DFT results

A neutral Sn vacancy in Si4Ge3Sn (space group Cmm2) (32-atom cell, from the pure elements) was studied in DFT (LDA) (remark: doubtful: it includes the strain energy of another functional's geometry), where its E_form equals 3.34 eV.

H_i[0] in InGa2Al3Sb6 (space group Cm) (36-atom supercell, referenced to the pure elements) was studied in PET-MAD-S 1.6+D3(BJ) (machine-learned potential), where its E_form equals 1.12 eV.

V_Zn[0] in HfNbZn2 (space group P4/mmm) (32-atom supercell, referenced to the pure elements) was studied in mBEEF (remark: doubtful: it includes the strain energy of another functional's geometry), where its E_form equals 2.33 eV.

Within DFT-PBEsol, Sc2Cu2Sn (110) (space group Cmmm) (15.8 Å slab) is found to have a DOS within ~0.2 eV of EF of 0.805 states/eV per atom.

Zr2Ti2PdAu (space group I-4m2) was studied in PET-OMat-S (machine-learned potential), where its cell volume per atom equals 18.9 A^3/atom.

Within r2SCAN+rVV10, Po2Bi2S (space group R-3m) (remark: doubtful: the gap is so narrow that the bands may be crossed or inverted) is found to have a calculated direct band gap of 0.129 eV.

Within DFT-r2SCAN, MnPd14Ga (space group P4/mmm) is found to have a unit cell dimension a of 5.525 Å and a unit cell dimension c of 7.772 Å.

The (010) surface of Ga2V2O7 (space group C2/m) (4.3 Å film) was studied in PBEsol+SOC, where its maximum spin magnetic moment on a single atom equals 0.906 μB and its maximum absolute site-resolved orbital moment m_orb equals 0.012 μB.